First-principles data

With RPBE ΔSCF on r²SCAN+rVV10 geometries, we obtain for a surface W atom (bonded to 10 W, and to Cl of the adsorbate; 0.1 Å above the adsorbate-free surface's top heavy atom; one of 2 alike) beside the adsorbed product of the step MoO2Cl2 → MoOCl2* + O* on uncovered (110) face of tungsten (coverage 0.88 per nm²) (remark: its lab check passed, but had no case like this; the product may have lower forms) a core-level W 4f7/2 binding energy (from the Fermi level, calibrated to one measured line) of 31.25 eV and a core-level W 4f7/2 binding-energy shift (relative to the substrate's own line) of -0.15 eV. With HSE06 on r²SCAN geometries, we obtain for an H atom (of a hydroxyl; nearest O at 0.997 and 1.70 Å; its O has Zn at 1.96 Å (which has 3 O), Zn at 1.96 Å (4 O), In at 2.44 Å (6 O)) at an O vacancy holding two H (charge +2; as one H on metal and a hydroxyl; the missing O was bonded to 1 In and 3 Zn; nearest metals Zn at 2.0 Å, Zn at 2.0 Å, In at 2.1 Å, Zn at 2.4 Å and Zn at 3.6 Å) in amorphous In-Ga-Zn oxide (In:Ga:Zn = 1:1:2) (remark: such values missed their lab check, which had only other elements; a learned potential made the glass) a quadrupole coupling C_Q of ²H of 0.202 MHz and a field-gradient asymmetry η of 0.02. With rev-vdW-DF2, we obtain for the reaction Ni(EtCp)* → Ni* + (EtCp)* on Si-terminated NiSi2(111) (remark: this method missed its lab check) an activation barrier from the adsorbed reactant of 0.70 eV. Calculations on Ti$_{\mathrm{i}}$ in beta-N$_4$Si$_3$ (charge +1, spin 3/2, about S6 symmetry, nucleus: N with 3 Si at 1.73 to 1.74 Å, 3.28 Å from the atom with the most spin, mean of 6 alike) with DD-PBE0 on HSE06 geometries yield an isotropic ¹⁴N hyperfine coupling a of 1.74 MHz, an axial ¹⁴N hyperfine coupling b (A∥ = a + 2b) of 0.33 MHz, a quadrupole coupling eQVzz/h of ¹⁴N of -2.32 MHz and a net spin on the atom (in its Voronoi cell) of 0.027 electrons. Calculations on the reaction Ru(C6H6)(chd)* → Ru(cyclo[CCHCHCHCHCH])(chd)* + H* on Ru(0001) precovered with 3.8 CO per nm² (1.59 nm² cell, chd: 1,3-cyclohexadiene) with harmonic transition-state theory on RPBE//rev-vdW-DF2 (remark: the reactant is unbound in this method, so this means little) yield a log10 of the forward rate constant in s⁻¹ (200 °C) of 7.4, a log10 of the forward rate constant in s⁻¹ (300 °C) of 8.5 and a log10 of the forward rate constant in s⁻¹ (400 °C) of 9.2. Calculations on B$_4$Ir$_3$Zr [#176] (r2SCAN structure) with r²SCAN + Boltzmann transport with a constant mean free path (remark: this method missed its lab check; so anisotropic that a polycrystal's value can lie far from the mean) yield an apparent carrier density from the size of the mean Hall coefficient at 295 K of 2.50 ×10²² cm⁻³ and a Hall mobility at 295 K per nm of mean free path of 1.31 cm²/(V s). With rev-vdW-DF2, we obtain for the reaction CH3NHCH2* → CH3NHCH* + H* on Al/Co-terminated CoAl(110) a C-H distance in the transition state (breaking bond) of 1.61 Å, a magnitude of the transition state's imaginary frequency (rigid slab) of 717 cm-1, a net Bader charge on the adsorbate in the transition state of -0.68 e and a zero-point correction to the forward barrier of -0.12 eV. With detailed balance with unit sticking on RPBE//rev-vdW-DF2, we obtain for MoCl$_5$ on Si-terminated Mo$_3$Si(110) (remark: the same calculation in rev-vdW-DF2 missed its lab check on binding energies) a log10 of the desorption rate constant in s⁻¹ (200 °C) of -2.1, a log10 of the desorption rate constant in s⁻¹ (300 °C) of 1.5 and a log10 of the desorption rate constant in s⁻¹ (400 °C) of 3.9. With r²SCAN+rVV10, we obtain for the reaction [C4H12NSi]H* + MoCl5 → [C4H12NSi]MoCl4* + HCl at a full inhibitor layer of bis(dimethylamino)dimethylsilane (bound by SiMe2(NMe2)2 + 2 H* → SiC4H13N* + C2H7N; 2.0 per nm²) on amorphous WO3 with 4.1 OH per nm² (a model of tungsten's native oxide) (1.46 nm² cell) (remark: one patch of a glass that a learned potential made; other bonds change too; the reference layer relaxed to a lower form) a Bader charge of the reacting H atom at the transition state of 0.40 e, a Bader charge of the reacting N atom at the transition state of -1.14 e, a Bader charge of the reacting Mo atom at the transition state of 2.11 e and a Bader charge of the reacting Cl atom at the transition state of -0.47 e. Calculations on the elementary step SiH$_3$SiH$_2$* → SiH$_3$* + SiH$_2$* over the Si termination of hexagonal MoSi$_2$(10$\bar{1}$1) with harmonic transition-state theory on rev-vdW-DF2 (remark: this method missed its lab check on barriers; a bond is so stretched that an adsorbate may be little more than its pieces; further bonds break past the saddle) yield a log10 of the forward rate constant in s⁻¹ (200 °C) of 11.2, a log10 of the forward rate constant in s⁻¹ (300 °C) of 11.7 and a log10 of the forward rate constant in s⁻¹ (400 °C) of 12.1. With RPBE//PBE0-D3(BJ), we obtain for the gas-phase reaction Si(CH3)3(OC(CH3)(CHC(CH3)(O))) → Si(CH3)3(OH) + CH3C(O)CHCCH2 (remark: the same calculation in ωB97M-V missed its lab check on main-group barriers) an activation enthalpy at 298 K (one step) of 282.6 kJ/mol. Calculations on a single Ru adatom on Cu(100) with Ag in a quarter of its top layer with r²SCAN+rVV10 (remark: the adatom is metastable, as it's lower once it enters or rearranges the surface; the added element's arrangement is assumed) yield a distance to the nearest Cu atom (at its lowest site) of 2.40 Å, a height above the clean surface's outermost atom (at its lowest site) of 1.43 Å, a Bader charge (at its lowest site) of 0.01 e and a magnitude of its Hirshfeld spin moment (at its lowest site) of 2.32 μB. With r²SCAN ΔSCF, we obtain for an In atom (with a share of the trapped electrons; neighbours O at 2.12, 2.16, 2.18 and 2.57 Å; nearest metal Zn at 2.93 Å; 1.77 Å from the defect) at an O vacancy (charge 0; the missing O was bonded to 2 In and 2 Zn; nearest metals In at 1.8 Å, Zn at 2.0 Å, Zn at 2.1 Å, In at 2.4 Å and Zn at 3.2 Å) in amorphous indium gallium zinc oxide with an atomic ratio of In:Ga:Zn = 3:1:1 (remark: not checked against measurements; a learned potential made the glass) a core-level In 3d binding-energy shift (relative to its element's mean in the defect-free film) of -0.53 eV. With ωB97X-D3(BJ), we obtain for gaseous BMeEt (name: ethyl(methyl)boron) a Hirshfeld charge on the B atom of 0.11 e, a Hirshfeld charge on the methyl ligand of -0.05 e, a Hirshfeld charge on the ethyl ligand of -0.06 e, a Hirshfeld spin population on the B atom of 0.73, a Hirshfeld spin population on the methyl ligand of 0.13 and a Hirshfeld spin population on the ethyl ligand of 0.14. With HISS, we obtain for an O vacancy with added NH near the interface of amorphous Al$_2$O$_3$ on amorphous InGaZnO$_4$ (5.1 Å into the amorphous Al2O3 from interface 1) (remark: one site in one model; not checked against measurements) a binding energy (positive if bound) relative to a free NH radical (charge 0 before and after) of 7.08 eV. With DFT-LDA, we obtain for Pca2₁ ZrO$_2$ with 3.12% Ba on cation sites, compensated by vacancies on 1.56% of O sites ((111) film at -2% biaxial strain, one quasi-random Zr31BaO63 cell) (remark: not checked against measurements) a mean static permittivity (at fixed strain) of 24.0, a static permittivity normal to the film (at fixed strain) of 25.1, a mean optical permittivity of 5.49, a static permittivity along the long axis a (at fixed strain) of 20.6, a static permittivity along b (at fixed strain) of 24.4 and a static permittivity along the polar axis c (at fixed strain) of 27.1. With HSE06 on r²SCAN geometries, we obtain for an O atom (bonded to 2 In and 1 Ga; 3.04 Å from the defect) at interstitial H (charge +1; as a hydroxyl; nearest metals Ga at 2.4 Å, In at 2.6 Å, In at 2.7 Å, In at 2.9 Å and In at 3.0 Å) in amorphous indium gallium zinc oxide with an atomic ratio of In:Ga:Zn = 1:2:1 (remark: such values missed their lab check; a learned potential made the glass) a quadrupole coupling C_Q of ¹⁷O of 4.29 MHz. Calculations on CoH(PF$_3$)$_4$ on Si-terminated CoSi$_2$(111) with detailed balance with unit sticking on optB88-vdW//rev-vdW-DF2 (remark: the same calculation in rev-vdW-DF2 missed its lab check on binding energies) yield a log10 of the desorption rate constant in s⁻¹ (200 °C) of 10.3, a log10 of the desorption rate constant in s⁻¹ (300 °C) of 11.5 and a log10 of the desorption rate constant in s⁻¹ (400 °C) of 12.3. With HISS, we obtain for an O vacancy holding one H in amorphous In-Zn oxide (In:Zn = 5:1) (remark: a learned potential made the glass; not checked against measurements; leaves out levels buried in the valence band; some of its traps are shallow in r2SCAN, and may ionise in a larger cell) a standard deviation over sites of the filled Kohn-Sham defect level (charge -1) of 0.38 eV. With PW6B95-D3(BJ)//ωB97X-D3(BJ), we obtain for the product complex of the gas-phase abstraction MoOCl3 + H → MoOCl2 + HCl (triplet) (remark: not checked against measurements) an enthalpy at 298 K relative to the separated reactants of -121.2 kJ/mol. Calculations on the gas-phase reaction RhH(PF3)4 → RhH(PF3)3 + PF3 with a collision-limit estimate on ωB97M-V//PBE0-D3(BJ) (remark: not checked against measurements) yield a log10 of an upper bound on the high-pressure rate constant in s⁻¹ (200 °C) of 6.9, a log10 of an upper bound on the high-pressure rate constant in s⁻¹ (300 °C) of 9.3 and a log10 of an upper bound on the high-pressure rate constant in s⁻¹ (400 °C) of 11.0. Calculations on the reaction cyclo[CH(CH2CH3)CH2CH2CH2CH2]* → cyclo[C(CH2CH3)CH2CH2CH2CH2]* + H* on Ir(211) with r²SCAN+rVV10//rev-vdW-DF2 (remark: the same calculation in rev-vdW-DF2 missed its lab check) yield an activation barrier from the adsorbed reactant of 0.33 eV and an energy of the transition state relative to the gas-phase reactant of -0.92 eV. With r²SCAN ΔSCF, we obtain for an O atom (neighbours Ga at 1.81 Å (which has 4 O), Zn at 1.92 Å (4 O), Zn at 1.94 Å (4 O)) in Ga-Zn-O in the amorphous phase (Ga:Zn at. ratio 1:2) (defect-free, quenched sample 1) (remark: not checked against measurements; a learned potential made the glass) a core-level O 1s binding-energy shift (relative to its element's mean in the defect-free film) of -0.76 eV. With r²SCAN on HSE06 geometries, we obtain for the (V$_{\mathrm{O}}$–H$_{\mathrm{i}}$) defect complex in hexagonal La$_2$O$_3$ (charge -2, spin 3/2, on the O site with 4 La at a mean 2.39 Å, about C3v symmetry, nucleus: O with 4 La at 2.33 to 2.43 Å, 4.65 Å from the atom with the most spin, mean of 6 alike) (remark: the ground state is unsure) a quadrupole coupling eQVzz/h of ¹⁷O of 0.59 MHz and a net spin on the atom (in its Voronoi cell) of 0.041 electrons. With ωB97M-V//ωB97X-D3(BJ), we obtain for the gas-phase dissociation Al(dmae)⁺ → Al⁺ + dmae (dmae: 2-dimethylaminoethoxo) (remark: not checked against measurements; unsure, as CCSD(T) disagrees) a dissociation energy at 0 K of 4.11 eV. With r²SCAN-D4/SMD//B3LYP-D4, we obtain for the aqueous cleavage of the Si-O bond of Si(OH)-O at a corner of the cube Si8O12, whose other corners bear H (a cluster model of SiO2) by HF (3 further explicit waters, etchant at 1 mol/L, associative path) (remark: this method missed its lab check; the change with temperature is unreliable) a log10 of the Eyring rate per bond in s⁻¹ (80 °C, 1 mol/L of etchant) of 3.3. With r²SCAN+rVV10//rev-vdW-DF2, we obtain for atomic I adsorbed on Al/Sc-terminated Al3Sc(111) precovered with 13.8 Al per nm² (1.16 nm² cell) (remark: the same calculation in rev-vdW-DF2 missed its lab check on clean surfaces) an adsorption energy (negative if bound) of -2.71 eV and a change in adsorption energy from the clean surface (positive if weaker) of 0.38 eV. With r²SCAN+rVV10, we obtain for a T-phase (P42/nmc) ZrO$_2$ (112) film with 4 layers of metal ions and vacuum on both sides (indexed on a 3.6 × 3.6 × 5.2 Å cell, bare) (remark: not checked against measurements; the film left that phase as it relaxed, and what it became depends on the search; the k-mesh can miss a band edge) an ionisation energy (mean of both faces) of 5.74 eV, an electron affinity (mean of both faces) of 1.98 eV and a computed band gap (counting any surface states) of 3.8 eV. Calculations on the (B$_{\mathrm{Si}}$–C$_{\mathrm{Si}}$) defect complex in 4H-CSi [#186] (4H polytype, charge +1, C1 symmetry, local vibrational mode: the 2nd highest of 5 found about its light atoms, mostly of atoms other than the defect's C and B, in a phonon gap) with DFT (r2SCAN) (remark: its lab check passed, but had no case like this; the structure may be metastable in r2SCAN; the structure changed as it relaxed; further local modes may be missing) yield a harmonic wavenumber of 709 cm-1 and a harmonic wavenumber (¹³C in place of ¹²C at the defect's C) of 708 cm-1. Calculations on a Zn atom (bonded to 4 O at 1.91 to 1.96 Å) in amorphous indium gallium zinc oxide with an atomic ratio of In:Ga:Zn = 2:2:1 (defect-free, quenched sample 6) with LAK on r²SCAN geometries (remark: such values missed their lab check; a learned potential made the glass; the sign means little, as η is near 1) yield a quadrupole coupling C_Q of ⁶⁷Zn of 6.1 MHz. With hybrid DFT (HSE06), we obtain for an O vacancy near the interface of orthorhombic Hf$_{0.5}$Zr$_{0.5}$O$_2$(100) on amorphous SiO$_2$ (0.3 Å into the orthorhombic Hf0.5Zr0.5O2 from interface 1, at a site bonded to 1 Hf + 1 Si + 1 Zr) (remark: one site in one model; this method missed its lab check) a vertical level above valence band of orthorhombic Hf0.5Zr0.5O2 (charge -1 to -2) of 5.81 eV, a relaxation energy after the vertical transition (charge -1 to -2) of 0.76 eV, a vertical level above valence band of orthorhombic Hf0.5Zr0.5O2 (charge -2 to -1) of 4.08 eV, a relaxation energy after the vertical transition (charge -2 to -1) of 0.97 eV and a mass-weighted displacement ΔQ between the charge states (-1/-2) of 2.8 amu^½ Å. With DFT (r2SCAN), we obtain for Al on Zn's site next to N on O's site in wurtzite ZnO [P63mc] (charge 0, Cs symmetry, local vibrational mode: the 8th highest of 9, in a phonon gap) an angle of the motion from the c axis (for the defect's Al) of 85 degrees.